First-principles data

Task: estimate the DD-PBE0 on HSE06 geometries result for In on Ge's site next to N on Ge's site in diamond-cubic Ge (Fd-3m) (at the measured lattice, charge -1, spin 1/2, about C3v symmetry, nucleus: Ge with 4 Ge at 2.45 to 2.46 Å, 8.27 Å from the atom with the most spin, mean of 6 alike) (remark: the cell is far too small for this state; sensitive to the k-mesh; the isotropic part lacks core polarization).
Answer: isotropic hyperfine coupling A_iso of the ⁷³Ge nucleus -14.1 MHz and uniaxial part (A∥ − A_iso)/2 of the Ge-73 hyperfine tensor -0.27 MHz

Q: What does PBEsol give for sulfur atoms randomly occupying molybdenum lattice sites in cubic molybdenum (Im-3m, #229) (defect-to-lattice-site ratio 6.0:100)?
A: The g(E_F), electronic density of states per atom at the Fermi level is 0.65 states/(eV atom).

Task: estimate the r²SCAN+rVV10 result for the etch step (*N)3Si(OH) + H2O(g) → (*N)2Si(OH)2 + *NH (H2O breaking the Si-N back bond) on amorphous Si3N4 surface terminated with 4.3 NH2 and 4.3 NH per nm² (Si site, starting coordination 1 O (1.65 Å) + 3 N (1.73, 1.78, 1.79 Å), rupture of the 1.79 Å bond, lateral cell area 1.16 nm²) (remark: its edge-sharing tetrahedra may be unusually reactive; one patch of a glass that a learned potential made; one site of one small amorphous model; the surface is metastable, as it has a lower form).
Answer: zero-point energy difference, product minus isolated reactants 0.14 eV

Task: estimate the LC-ωPBE-D3(BJ)/SMD//B3LYP-D4 result for H2PO4⁻-induced splitting of Ti(OH)3-OTi(OH)3 (TiO2 model cluster) at its Ti–O bond under aqueous conditions (3 additional explicit H₂O, etchant at 1 mol L⁻¹, path starting with binding of the new group at the metal center) (remark: this method missed its lab check; the change with temperature is unreliable; the metal has fewer neighbors than in many solids, so may react far more easily than its film; the metal may hold too few waters; ωB97M-V's barriers on metals are below measured ones; forms with a further bridge, which can be much lower, were left out).
Answer: log10 of the Eyring rate constant per bond (s⁻¹) at 80 °C and 1 M etchant 5.2 and log10 of the Eyring rate constant per bond (s⁻¹) at 160 °C and 1 M etchant 6.6

Q: What does rev-vdW-DF2 give for CHOH adsorbed on Ir(111) precovered with 2.5 Me-amd per nm² (1.61 nm² cell, Me-amd: N,N'-dimethylacetamidinate) (remark: this method missed its lab check on clean surfaces)?
A: The E_f [CH4(g)/H2O(g)/H2(g) reference] is 1.12 eV.

Task: estimate the r²SCAN result for an O atom (bonded to 2 Ga and 1 Zn; 3.38 Å from the defect) at interstitial H (charge +1; as a hydroxyl; nearest metals Ga at 2.3 Å, Ga at 2.4 Å, Ga at 2.7 Å, Ga at 2.9 Å and Ga at 3.0 Å) in amorphous gallium-zinc oxide (5:1 Ga:Zn) (remark: such values missed their lab check; a learned potential made the glass; the sign means little, as η is near 1).
Answer: ¹⁷O quadrupole coupling C_Q (eQV_zz/h) -4.75 MHz and asymmetry parameter of the nuclear quadrupole interaction 0.93

Q: What does ωB97M-V//ωB97X-D3(BJ) give for the gas-phase dissociative ionization e⁻ + Fe(cod) → Fe⁺ + cod + 2 e⁻ (cod: 1,5-cyclooctadiene) (remark: not checked against measurements; spin-contaminated; a ground state's spin is unsure)?
A: The reaction threshold energy from thermochemistry at 0 K is 8.72 eV.

Task: estimate the PBEsol on HSE06 geometries result for substitutional osmium on the magnesium site in rocksalt magnesium monoxide (charge +2, spin 1, about D4h symmetry, nucleus: O with 6 Mg at 2.05 to 2.13 Å, 4.68 Å from the atom with the most spin, mean of 16 alike).
Answer: ¹⁷O isotropic hyperfine coupling constant -0.26 MHz, axial component of the ¹⁷O hyperfine tensor, (A∥ − A_iso)/2 -0.23 MHz, e²qQ/h for ¹⁷O -0.23 MHz and local spin population from Voronoi analysis 0.002 electrons

Q: What does PBE0-D3(BJ)//ωB97X-D3(BJ) give for an intermediate in the insertion reaction NbF5 + GeH2 → Nb(GeH2F)F4 in the gas phase (on the singlet surface, new bonds made with the old ones still present) (remark: not checked against measurements)?
A: The ΔH_298 with respect to the isolated reactants is -92.5 kJ/mol.

Q: What does optB88-vdW//rev-vdW-DF2 give for the reaction Ta(NH3)Cp2* → TaCp2* + NH3* on N-terminated ε-TaN(10-11) (remark: the same calculation in rev-vdW-DF2 missed its lab check)?
A: The E_a from the adsorbed reactant is 0.62 eV.

Q: What does r²SCAN give for substitutional silver on the gallium site in CuAu-I ordered In0.5Ga0.5As (ordered model with indium and gallium on alternate (001) planes (actual alloy mostly disordered), defect charge -2) (remark: such values missed their lab check; one k-point can split like atoms by about 0.3 eV)?
A: The As 3d binding-energy shift from the defect-free crystal in the initial-state approximation (average of 4 atoms 2.5 Å from the defect center) is -0.88 eV.

Q: What does r²SCAN ΔSCF on r²SCAN+rVV10 geometries give for an Al atom (in CH3Al; bonded to C, and to 4 W of the surface) of the adsorbed product of the step AlMe2* → AlMe* + Me* (earlier: AlMe3 monomer dissociates at its bond to Me) on clean W(110) (θ = 0.88 nm⁻²) (remark: its lab check passed, but had no case like this; its calibration, in a metal, may not carry over; the product may have lower forms)?
A: The E_B(Al 2p3/2) (E_F = 0, calibrated to one experimental line) is 71.81 eV.

Task: estimate the HSE06 result for substitutional gadolinium on the indium site in cubic ordered In0.75Al0.25As (P-43m, #215) (ordered alloy, chemical potentials referenced to the elemental phases) (remark: the guest's 4f shell is frozen; not checked against measurements).
Answer: E_form (E_F at midgap) -1.07 eV, ground-state defect charge for E_F − E_V = E_g/2 0.00 e and defect formation energy at the valence band maximum (q = 0) -1.07 eV

Task: estimate the HISS result for a vacancy of C next to a vacancy of C in C (Fd-3m) (net spin 1 μB at charge +1 and 2 μB at charge 0) (remark: the spin is unsure).
Answer: configuration-coordinate difference ΔQ between the q = +1 and q = 0 equilibrium geometries 0.36 amu^½ Å and ΔR_max between charge states +1 and 0 0.04 Å

Q: What does ωB97X-D3(BJ) give for the gas-phase oxygen transfer RhH(PF3)3 + N2O → RhH(O)(PF3)3 + N2 (remark: a species has a lower, rearranged form; a species is a high-lying triplet, not what would really form)?
A: The new Rh–O bond length in the first product is 1.84 Å, the Rh–O Mayer bond order in the first product (new bond) is 1.30 and the q_Hirshfeld(Rh) in product 1 is 0.12 e.

Q: What does r²SCAN give for Bi-for-Ta substitution in amorphous Ta75Si25 (averaged over sites) (remark: not checked against measurements; a learned potential made the glass)?
A: The E_f of the substitutional defect relative to bulk Bi and bulk Ta is 2.79 eV.

Task: estimate the PBEsol on HSE06 geometries result for Sc on Si's site next to interstitial O in 4H-SiC (P63mc) (4H polytype, charge +1, spin 1, on the quasi-cubic site of Si, about C1 symmetry, nucleus: Si with 4 C at 1.85 to 1.88 Å, 3.76 Å from the atom with the most spin) (remark: the ground state is unsure).
Answer: local spin population from Voronoi analysis 0.004 electrons

Task: estimate the r²SCAN+rVV10 result for the TiN/o-Hf0.5Zr0.5O2/TiN stack in short circuit ((001)-oriented Pca2_1 film, Ti-terminated (111) electrodes) (8 cation planes thick, ordered alloy, rock-salt TiN strained to fit the film, abrupt single-domain model, polarization counted from cubic fluorite, with 1/2 O removed and 1/2 F added for each outermost cation at its top interface, polarized toward the top interface) (remark: not checked against measurements).
Answer: normalized out-of-plane polarization P/P_bulk in the middle of the film 97 %

Q: What does HSE06 on r²SCAN+rVV10 geometries give for P21/c HfO2 with 6.25% of the cations replaced by Sn (in-plane lattice fixed to the polar phase's (111) plane at -2% biaxial strain, most stable orientation of this phase, one Hf30Sn2O64 special quasirandom structure) (remark: not checked against measurements; the monoclinic phase is strongly distorted)?
A: The energy referenced to the polar Pca21 film is -36.4 meV per formula unit.

Q: What does PBEsol give for the band of the O-H stretch of OH bonded to Hf (the highest in wavenumber of 3 such; one mode per cell) at the reacting site before the step Hf-O-H* + SiH(NMe2)3 → Hf-O-SiH(NMe2)2* + HNMe2 (earlier: HfCl4 binds at O-H and loses Cl as HCl, then H2O replaces the grafted group's Cl with OH, releasing HCl (three times)) on OH-terminated α-cristobalite SiO2(101) with 4.9 single Si-OH groups per nm² (lateral cell size 1.6 nm²)?
A: The ⟨d⟩ of the stretching bonds is 0.964 Å.

Q: What does rev-vdW-DF2 give for the CH3CH2I* → CH3CHI* + H* step on an Ru(0001) slab with 3.1 Me-amd per nm² already adsorbed (1.59 nm² cell, Me-amd: N,N'-dimethylacetamidinate) (remark: this method missed its lab check on clean surfaces' barriers; the barrier may be too high, as the path starts above the reactants' lowest state; further bonds break past the saddle)?
A: The E_a from the adsorbed reactant is 1.76 eV, the reverse activation barrier from the separately adsorbed products is 0.35 eV and the energy of the activated complex relative to the reactant in the gas phase is 1.16 eV.

Task: estimate the HSE06 result for a Ga vacancy with added 3 H near the interface of Al2SiO5 on GaN(0001) (3.5 Å into the GaN from interface 1, the Ga face, (0001), of GaN against Al2SiO5) (remark: one site in one model; this method missed its lab check).
Answer: isotropic N-14 hyperfine coupling constant of the atom with the largest spin density, charge state +1 29.4 MHz

Task: estimate the r²SCAN+rVV10 result for the band of the antisymmetric N-H stretch of weakly hydrogen-bonded NH2 bonded to Si (one mode per cell) at the reacting site after the step N-H* + MoO2Cl2 → N-MoO2Cl* + HCl on Si(100)-(2×1), with one NH2 and one H on each dimer, and every NH2 on the same side of the row (1.2 nm² cell) (remark: not checked against measurements; the product may have lower forms).
Answer: IR intensity per cell from the dynamic dipole normal to the surface 1.0 km/mol

Q: What does r²SCAN give for AuAl2 (Fm-3m) (remark: not checked against measurements)?
A: The bulk ballistic conductance per unit area along [011] at 300 K is 0.712 ×10¹⁵ S/m².

Q: What does ωB97M-V/SMD//B3LYP-D4 with no outer waters give for Sr(SO4)(OH)(H2O)5⁻ (aq) (capped trigonal prismatic, singlet, ligand bound by 1 sulfuryl O; ligand, in any protonation state: sulfate)?
A: The WBI(Sr–O), ligand sulfuryl group is 0.06, the Wiberg bond index (WBI) between Sr and the hydroxo ligand is 0.07, the smallest Wiberg bond order among the Sr–OH2 bonds is 0.04 and the maximum strontium–water bond order (Wiberg) is 0.06.

Task: estimate the r²SCAN+rVV10 result for the reaction Si-C + HBr → Si-Br + H-C of one molecule with one Si-C bond in hydrogen-free silicon oxycarbide glass with 9 atomic percent carbon (simulated as Si42C10O64) (lowest identified by screening such bonds) (remark: this method missed its lab check on reaction energies; the glass is a bond-switching model).
Answer: product-state energy with the free molecule plus empty glass as the zero of energy (negative = more stable) -2.32 eV

Task: estimate the r²SCAN result for zinc diffusing by the vacancy mechanism in tetragonal niobium trialuminide (I4/mmm, #139) (replacing aluminum, with an aluminum-site vacancy as its partner).
Answer: Q_Bader(Zn), lowest-energy state -0.46 e, local magnetic moment on Zn in the most stable configuration 0 μ_B, defect relaxation volume in the ground state -2.2 Å³, minimum Zn-Nb distance in the ground state 2.72 Å and minimum Zn-Al distance in the ground state 2.84 Å

Q: What does ωB97X-D3(BJ) give for the gas-phase proton-transfer reaction SnCl2 + H2O2 → Sn(OOH)Cl + HCl?
A: The d(Sn-Cl) for the reacting bond of reactant 1 is 2.35 Å, the BO_Mayer(Sn–Cl) of the reacting bond in reactant 1 is 1.01, the Sn Hirshfeld charge (first reactant) is 0.49 e, the length of the reacting H–O bond in the second reactant is 0.97 Å and the Mayer bond order (MBO) of the reactive H–O bond in the second reactant is 0.98.

Task: estimate the rev-vdW-DF2//r²SCAN+rVV10 result for the reaction Al(NMe2)2* + F* + HNMe2(g) → Al(NMe2)3* + HF(g) at a top Al atom (originally bonded to 3 F and 3 O) on (0001) surface of fluorinated α-Al2O3, 10.2 F atoms/nm² (rebuilt surface, 1.37 nm² simulation cell) (remark: not checked against measurements; a state may be metastable; the surface has many rebuilt forms, and lower ones may exist).
Answer: reaction energy of the ligand's uptake 1.59 eV

Task: estimate the r²SCAN on HSE06 geometries result for substitutional iridium on the tin site in rutile tin(IV) oxide (P4_2/mnm, #136) (charge +1, spin 1, about D2h symmetry, nucleus: O with 1 Ir at 1.94 Å and 2 Sn at 2.15 Å, 1.94 Å from the atom with the most spin, mean of 2 alike).
Answer: e²qQ/h for ¹⁷O 5.70 MHz and local spin population from Voronoi analysis 0.162 electrons

Q: What does HSE06 give for a Si dangling bond (backed by two Si and one O) with added F near the interface of Al-doped HfO2/SiO2 on Si(001) (interface 4 (lower Si(001) face in contact with SiO2), 0.5 Å into the Si) (remark: one site in one model; the site was built around H, so may be tight; a lower structure may be missing; not checked against measurements)?
A: The E_b(F) at constant q = 0 (vs. free F atom, E_b > 0 means bound) is 6.23 eV, the BE relative to gas-phase atomic F (E_F − E_V = 0 in Si, positive = favorable binding) is 5.95 eV, the dissociation energy to release a free F atom with the Fermi level at midgap of Si (positive if bound) is 6.23 eV and the fluorine binding energy referenced to the free atom for a Fermi level at the silicon conduction band edge (positive when bound) is 6.23 eV.

Task: estimate the r²SCAN+rVV10 result for an F atom (in HF; bonded to H; accepting 2 H bonds from N, donating an H bond to N) of reacted ClF3 (split into ClF2 (with no bond to the surface) and F (on H)) on (0001) face of AlN with three quarters of its outermost aluminum atoms bound to NH2 and the remainder to NH3 (θ = 1.00 nm⁻²) (remark: the slab has an unscreened polarization field; other products may be lower).
Answer: F–H bond length 1.17 Å, minimum H-to-acceptor distance in H-bonds accepted from nitrogen donors 1.61 Å, H···N distance of the donated hydrogen bond 2.23 Å and vertical position with respect to the top non-H surface atom prior to adsorption 1.6 Å